compound & symmetry & case & expt. & theory & remark & result \\
\hline
COSe & R3m, #160 & - & - & TASK & doubtful & directionally averaged hole effective mass (harmonic mean) 3.419 m0 \\
TiB & I4$_1$/amd, #141 & - & TiB (Pnma): band gap 0 eV (a metal, no gap) & r²SCAN & - & calculated energy gap 0.00 eV \\
Lu$_9$Al$_3$SO$_2$ & P$\bar{3}$m1, #164 & - & - & HSE06 & - & density of states N(E) averaged over approximately E$_F$ ± 0.4 eV 0.600 states/eV per atom; G$_{Hill}$ 34.80 GPa; E$_{Hill}$ 91.69 GPa; elastic constant C$_{11}$ 128.3 GPa; elastic constant C$_{12}$ 60.03 GPa; elastic constant C$_{13}$ 62.40 GPa \\
C$_5$H$_5$BrClN & Pca2$_1$, #29 & P = 1.5 GPa & - & r2SCAN+D3(BJ) & - & conduction-band effective mass 2.76 m0 \\
NbRu2Zn & Fm-3m & on the lattice of WRu2Zn & - & PBEsol & - & elastic constant C$_{44}$ 127.2 GPa; VRH Poisson's ratio 0.342; longitudinal sound speed in the polycrystalline material 6.125 km/s; transverse elastic wave velocity in the polycrystal 2.998 km/s; θ$_D$^el 417.4 K \\
BaScCoO$_6$ & P312, #149 & - & - & PBEsol+DMFT & - & maximum PM-phase persistent d-shell moment 1.954 Bohr magnetons; instantaneous d-shell moment (maximum over sites) 2.450 Bohr magnetons \\
K$_2$Sb$_2$SSe$_3$ & P1, #1 & - & - & HSE06 & - & volume 33.4 A^3/atom \\
Ge$_8$Cd$_2$SeS$_5$Te$_4$ & Cm, #8 & - & - & r²SCAN & - & E$_{form}$ -0.20 eV per atom \\
SnSi5N8 & I-4 & - & - & evGW0@r2SCAN & - & calculated energy gap 5.21 eV \\
LaYSiN$_2$O$_2$ & P3m1, #156 & at the lattice parameters of LaYCN$_2$O$_2$ & - & HSE06 & - & calculated direct band gap 2.146 eV \\
Cd$_3$Be$_2$Se$_4$Te & R3m, #160 & - & - & r²SCAN & - & mass density 5.261 g/cm^3; mean distance to the closest neighbouring atom 2.472 angstrom; lattice constant a 4.099 angstrom; unit-cell parameter c 51.98 angstrom; mean distance between the beryllium site and the 4 closest atoms 2.416 angstrom \\
CH$_6$BF$_4$N$_3$ & R3m, #160 & P = 6 GPa & - & GAM & - & directionally averaged hole effective mass (harmonic mean) 2.770 m0 \\
FeCo$_4$In$_5$ & P4/mmm, #123 & under uniaxial strain of +1.6% in the [110] direction & - & r²SCAN & - & magnetic moment 0.57 Bohr magnetons per atom \\
Fe$_4$Ir & I4/m, #87 & -1.2% equibiaxial strain in (100) & - & r²SCAN & - & density of states N(E) averaged over approximately E$_F$ ± 0.2 eV 0.530 states/eV per atom; spin polarization near the Fermi level 11.37 %; highest spin moment of any atom 2.775 Bohr magnetons \\
VOBr$_3$ & Aem2, #39 & - & - & r2SCAN+D3(BJ) & - & volume 31.0 A^3/atom \\
Ti$_2$ZrMoSe$_8$ & C2/m, #12 & +1.5% equibiaxial strain in (100) & - & r2SCAN+rVV10 & - & density of states N(E) averaged over approximately E$_F$ ± 0.4 eV 0.311 states/eV per atom; spin polarization near the Fermi level 58.57 %; highest spin moment of any atom 1.657 Bohr magnetons; strain energy 4.020 meV per atom; mean biaxial stress (tension positive) 1.759 GPa \\